Rh3B in Imm2 / r²SCAN / net moment: 0.2 μB/atom
NbZrSr2O6 in #225 / r²SCAN / net moment: 0.0 μB/atom